TlCdSr (space group #62) | r2SCAN | atomic volume: 29.8 Å3/atom